rev-vdW-DF2 gives the band of the symmetric C-H stretch of CH3 bonded to C (mixed with the antisymmetric C-H stretch of CH3 bonded to N; one mode per cell) at the reacting site before the step O-Hf(NEtMe)(OH)2* + H2O → O-Hf(OH)3* + HNEtMe (earlier: Hf(NEtMe)4 binds at O-H and loses NEtMe as HNEtMe, then H2O replaces the grafted group's NEtMe with OH, releasing HNEtMe (twice)) on hydroxylated α-cristobalite SiO2(101) (single silanols, 4.9 OH/nm²) (simulation cell of 1.6 nm²) (remark: such values missed their lab check in r2SCAN+rVV10) a vibrational frequency in the harmonic approximation of 2941 cm⁻¹.